r2SCAN+U gives KFeTc₂O₈ in C2/m, #12 a net magnetization of 0.2 μ_B/atom. DFT-r2SCAN predicts that TiPd3Cu in Cmcm has a reflectance at a wavelength of 450 nm of 61 %, a reflectance at a wavelength of 550 nm of 60 %, a reflectance at a wavelength of 633 nm of 59 % and a reflectance at a wavelength of 650 nm of 60 %. DFT-r2SCAN predicts that LiBa₃IrO₆ in C2/c, #15 has a [101] hole mass of 13 m_0 and a m_h* along b of 41 m_0. r2SCAN+rVV10 predicts that Sn₄TeS₃ in Pm, #6 has a Sn 5s electron count per atom (filled states) of 1.8, a barycentre of the filled part of the Sn 5s band referenced to the valence band edge E_v of -6.26 eV, a Sn 5p electron count per atom (filled states) of 1.9, a Te 5s electron count per atom (filled states) of 1.8, a barycentre of the filled part of the Te 5s band referenced to the valence band edge E_v of -11.48 eV and a Te 5p electron count per atom (filled states) of 4.3.